First-principles data

| Formula | Method | Energy from the start [eV] |
|---|---|---|
| Si: silicon with 1 C, 1 O and 1 H added, in charge state −1, structure 9a03c3 | r2SCAN meta-GGA | -2.45 |